First-principles data

crystalline Cr₃Pt electrode on a-Al₂O₃, with 4.5 O/nm² at the interface by r²SCAN (remark: a learned potential made the glass) => metal work function after separation from the dielectric 5.051 eV, unrelaxed interfacial separation energy per unit area 1.849 J/m²
Ia-3 Dy2O3(110) on F-43m GaN(110) by r²SCAN+rVV10 => work of separation 1.68 J/m², shortest nearest-neighbor distance across the interface 1.88 Å, interface dipole -2.26 eV
film of Ba on BP(001) by r²SCAN => energy per unit interface area -1.32 J/m²
Ni(111) on Al2O3(100) (β-gallia structure) by r²SCAN+rVV10 => metal–substrate distance 2.30 Å
crystalline Zr3Tc on amorphous Al2O3 by r²SCAN with HSE06 band edges (remark: a learned potential made the glass; doubtful) => Schottky barrier to the valence band 4.685 eV
a-Hf₀.₆Zr₀.₄O₂/InGaAs₂ gate stack by dielectric-dependent PBE0 (remark: a learned potential made the glass; this method failed its lab check) => computed insulator band gap 5.797 eV
film of AuCu₃ on InGaP₂(110) by r²SCAN with HSE06 band edges (remark: this method failed its lab check) => Schottky barrier to the conduction band 0.94 eV, Schottky barrier to the valence band 0.80 eV
tungsten replacing titanium at the interface of C54 TiSi₂(311) on Si(111), 1.3×10¹⁴ per cm² by r²SCAN (remark: a nearly equal site gives another shift; the contact is strongly strained; an idealized interface; this method failed its lab check) => energy change on moving from the main interface site to an interstitial site in the bulk of silicon 3.92 eV, substitutional site energy on the Ti site in the first atomic layer of C54-TiSi₂, relative to the main interface site 0.09 eV, ΔE(X_Ti, layer 2 of C54-TiSi₂), referenced to the main interface site 0.00 eV, energy required to move the impurity from the main interface site to a substitutional Ti site in bulk C54-TiSi₂ -0.15 eV
hexagonal AlN(101̄0)/rhombohedral MgCN₂(011̄2) heterojunction by r²SCAN+rVV10 with HSE06 band edges => VBM of AlN relative to MgCN₂ -0.18 eV, CBM of AlN relative to MgCN₂ 0.44 eV
film of VIr₃ on Si(111) by r²SCAN with HSE06 band edges (remark: this method failed its lab check) => Schottky barrier to the conduction band 0.67 eV, Schottky barrier to the valence band 0.45 eV
AlSb–InP₁₋ₓSbₓ (x = 0.4375) heterointerface (substrate: AlSb(110)) by HSE06 with spin–orbit coupling => CBM of InP₀.₅₆₂₅Sb₀.₄₃₇₅ relative to AlSb -1.039 eV, VBM of AlSb relative to InP₀.₅₆₂₅Sb₀.₄₃₇₅ -0.010 eV, computed band gap of AlSb 1.543 eV, computed band gap of InP₀.₅₆₂₅Sb₀.₄₃₇₅ 0.495 eV
SiO₂(001) [P4₁2₁2]/cubic RuAl(110) interface by r²SCAN+rVV10 (remark: an idealized interface; this method failed its lab check) => inverse interface capacitance 1/Ci (ions frozen) -0.3 m²/F, ΔEOT in the optical (ion-clamped) limit -0.1 Å
hexagonal NbB₂(0001)/cubic ZrRh₃(111) interface by r²SCAN+rVV10 => work of separation 5.28 J/m², shortest nearest-neighbor distance across the interface 2.18 Å, work function difference (NbB₂ minus ZrRh₃) 1.83 eV
orthorhombic PdGe(101) on tetragonal Ba₄As₂O(110) by r²SCAN+rVV10 with HSE06 band edges (remark: this method failed a lab check: a barrier's change between two metals on one substrate) => Schottky barrier to the conduction band 0.77 eV, Schottky barrier to the valence band 0.37 eV
Pt(001) on MgWO4(−111) (wolframite structure) by r²SCAN+rVV10 (remark: this method failed a lab check: a work of adhesion's change between two substrates) => work of separation 0.91 J/m², work of adhesion (lesser of the work of separation and twice the metal surface energy) 0.91 J/m², contact angle θ 130 °
B substituting for Si at the Ti(0001)/4H-SiC(0001) interface, 3.05×10¹⁴ per cm² by r²SCAN (remark: the cell has a built-in field; a lone dopant may differ; an idealized interface; this method failed its lab check on Si and Ge) => n-type SBH 1.01 eV, valence-band Schottky barrier 1.59 eV
δ-Ni₂Si(001)/tetragonal AuI(001) interface by r²SCAN+rVV10 (remark: this method failed a lab check: work of separation) => work of separation 0.61 J/m²
film of NiSb₂ on β-Ga₂O₃(001) by r²SCAN with HSE06 band edges (remark: this method failed its lab check) => Schottky barrier to the conduction band 0.86 eV, Schottky barrier to the valence band 3.33 eV
amorphous HfTiO4 on Ge by r²SCAN (remark: a learned potential made the glass; this method failed its lab check) => density of the insulating layer 6.182 g/cm3, relative permittivity of the insulating film at optical frequencies 4.397
carbon replacing silicon at the interface between CoSi₂(110) and Si(110), 1.59×10¹⁴ per cm² by HSE06 (remark: another sort of site lies lower; the contact is strongly strained; a lone dopant may differ; an idealized interface; the same calculation in r2SCAN failed its lab check) => energy on the substitutional site in the interior of Si relative to the main interface site 0.21 eV, relative energy (Si site in the 3rd Si atomic layer vs. main interface site) 0.15 eV, substitutional impurity energy in the second atomic plane of silicon, referenced to the principal interface site 0.00 eV, ΔE (interface interstitial minus main interface site) -0.14 eV, E(Si site, bulk CoSi₂) − E(main interface site) 2.23 eV
cubic ZrO₂(110)/tetragonal InGaP₂(100) [zincblende (110)] heterojunction by r²SCAN+rVV10 with HSE06 band edges => VBM of ZrO₂ relative to InGaP₂ -2.76 eV, CBM of ZrO₂ relative to InGaP₂ 0.46 eV
a-Ge₀.₈Ta₀.₂O₂.₁/4H-SiC gate stack by r²SCAN with hybrid band edges (remark: a learned potential made the glass) => hole barrier height 3.143 eV
film of ScGe on BeTe(001) by r²SCAN => energy per unit interface area 0.04 J/m²
tetragonal WSi₂(101)/orthorhombic BaPdS₂(110) interface by r²SCAN+rVV10 => shortest nearest-neighbor distance across the interface 2.24 Å, interface dipole 1.97 eV